DFT results

DFT-r2SCAN gives a (230)-oriented surface of Na2ZnGeO4 (space group Pc) (remark: may be polar) a surface energy of 0.77 J/m2.

DFT-r2SCAN gives a (111)-oriented surface of MgFe2Ir4Be (space group I41/amd) a surface energy of 2.64 J/m2.

DFT-r2SCAN gives a (100)-oriented surface of ordered spinel Li2NiMn3O8 a surface energy of 1.31 J/m2.

DFT-r2SCAN predicts that a (101)-oriented surface of Nb2MoO8 (space group P1) has a surface energy of 0.71 J/m2.

DFT-r2SCAN gives the (310) surface of Sn6As4OS (space group Pm) (remark: perhaps lowered by a distortion) a surface energy of 0.34 J/m2.

DFT-PBEsol gives a (10-10)-oriented surface of La3Ge2 (space group R-3) a surface energy of 0.90 J/m2.

DFT-r2SCAN gives a (102)-oriented surface of Li2PrAlO4 (space group I-42m) a surface energy of 1.31 J/m2.

In experiments on Al2O3 (phase not stated), the mean surface energy is 0.905 J/m² (polycrystal). r²SCAN+rVV10 gives a (0001)-oriented surface of Al2O3 (space group P-3m1) a surface energy of 0.16 J/m2.

DFT-r2SCAN predicts that a (201)-oriented surface of Cu2NiSi (space group Cmce) (non-spin-polarized) has a surface energy of 1.48 J/m2.

DFT-r2SCAN predicts that the (001) surface of Pd2GeSi (space group P21/m) has a surface energy of 1.12 J/m2.

DFT-r2SCAN gives a (01-13)-oriented surface of RbZr2S3 (space group P-3m1) a surface energy of 0.54 J/m2.

r²SCAN+rVV10 gives the (31-1) surface of Cs2GeCl4 (space group C2/m) a surface energy of 0.24 J/m2.

DFT-r2SCAN predicts that a (331)-oriented surface of Ti16NbRu15 (space group Fm-3m) has a surface energy of 2.91 J/m2.

r²SCAN+rVV10 gives a (0001)-oriented surface of Cd2Al4Cr6Te15 (space group P31m) a surface energy of 0.12 J/m2.

r²SCAN+rVV10 gives a (41-1)-oriented surface of PbSn3Nb4O12F4 (space group P2/c) a surface energy of 0.78 J/m2.

r²SCAN+rVV10 gives a (100)-oriented surface of Mg4NiRh6Bi6 (space group Im-3m) (non-spin-polarized) (remark: perhaps lowered by a distortion) a surface energy of 1.06 J/m2.